formula & symmetry & functional & enthalpy of formation [eV/atom] \\
\hline
Li₄Ge₅O₁₂ & P1̄, #2 & r2SCAN & -2.00 \\